Calculated properties

## dissociative attachment of a free electron to AlCl₂Br (gas phase, products AlCl₂⁻ and Br)
PBE0-D3(BJ)//ωB97X-D3(BJ) results
remark: not checked against measurements
thermodynamic threshold (T = 0 K): 1.92 eV

## amorphous indium zinc oxide with an atomic In:Zn ratio of 1:1, O atom (bonded to 3 In and 1 Zn; 2.72 Å from the defect) at an O vacancy holding one H (charge +1; as H on metal; the missing O was bonded to 1 In and 3 Zn; nearest metals Zn at 1.7 Å, In at 2.2 Å, Zn at 2.4 Å, Zn at 2.5 Å and In at 3.3 Å)
r²SCAN results
remark: such values missed their lab check; a learned potential made the glass
¹⁷O QCC (C_Q): -2.00 MHz
η<sub>Q</sub>: 0.35